Simulation summary

crystal & case & functional & remark & result \\
\hline
NHN* → NH* + N* on Ru(10$\bar{1}$5) & - & optB88-vdW//rev-vdW-DF2 & not checked against measurements & reaction energy E$_{rxn}$, non-interacting separate adsorbates -1.24 eV \\
antipolar Pbca phase of HfO$_2$ with 3.12% Ce substitution on the cation sublattice & stress-free, Hf$_{31}$CeO$_{64}$ SQS supercell, one configuration & r²SCAN+rVV10 & not checked against measurements & energy relative to the polar orthorhombic Pca2_1 phase -18.0 meV per formula unit \\
aqueous reaction CH3COOH + Al(OH)2(OAl(OH)2(H2O))(H2O) → Al(OH)2(OC(O)(CH3))(H2O) + Al(OH)3(H2O) & un-ionized molecules at 1 M in pure water, without explicit solvation & ωB97M-V/C-PCM//B3LYP-D4 & checked against only a few measurements & ΔG$_{rxn}$ at 25 °C 32.4 kJ/mol \\
appearance of Ag⁺ from gas-phase AgBr under electron impact (co-products: Br + 2 e⁻) & - & PBE0-D3(BJ)//ωB97X-D3(BJ) & not checked against measurements; includes a large, rough spin-orbit shift & thermochemical reaction threshold ΔE(0 K) 10.39 eV \\
isolated Cl⁰–Cd⁰ atom pair & energy: CM frame, scattering: classical, potential: repulsive part, state: lowest found & scalar-relativistic Hartree-Fock & not checked against measurements & transport cross section at 100 eV 4.09 Å²; transport cross section at 300 eV 2.46 Å²; transport cross section at 1000 eV 1.31 Å² \\
clean (110) facet of W & reaction Hf(OiPr)4 → C12H27HfO4* + H* (by C-H scission; Hf(OiPr)4 = tetraisopropoxohafnium) at a full inhibitor layer of acetic acid (bound by AcOH → C2H3O2* + ½ H2; 7.4 per nm²), less one molecule per cell,, 1.48 nm² supercell, gas pressure 10 Pa & transition-state theory on optB88-vdW//r²SCAN+rVV10 & not checked against measurements; assumes that the H is carried off; with estimated vibrations & base-10 logarithm of the per-site net rate in s⁻¹ at 150 °C, assuming no competing reactions -24.7; base-10 logarithm of the per-site net rate in s⁻¹ at 250 °C, assuming no competing reactions -21.2; base-10 logarithm of the per-site net rate in s⁻¹ at 350 °C, assuming no competing reactions -18.8 \\
La,Y-codoped t-Hf$_{0.5}$Zr$_{0.5}$O$_2$ (P42/nmc) with 6.25% La and 6.25% Y on the cation sublattice and 3.12% of O sites vacant for charge compensation & stress-free, Hf$_{14}$Zr$_{14}$La$_2$Y$_2$O$_{62}$ SQS supercell, one configuration & HSE06 on r²SCAN+rVV10 geometries & not checked against measurements & ΔE$_{HOMO}$ relative to the polar Pca2_1 phase, aligned at the anions -0.10 eV; anion-aligned conduction band edge, with the polar Pca21 phase's conduction band edge as zero 0.28 eV \\
α-cristobalite SiO$_2$(101) surface with 4.9 single silanol groups per nm² & surface O atom (bonded to Si, and to Hf of the adsorbate; 0.3 Å below the adsorbate-free surface's top heavy atom) beside the adsorbed product of the step O-HfI3* + H2O → O-HfI2(OH)* + HI (earlier: HfI4 binds at O-H and loses I as HI), adsorbate coverage of 0.61 per nm² & r²SCAN on r²SCAN+rVV10 geometries & the product may have lower forms & ground-state QTAIM charge of O -1.42 e; net Bader charge of the core-ionized oxygen atom, core-hole charge included -0.82 e \\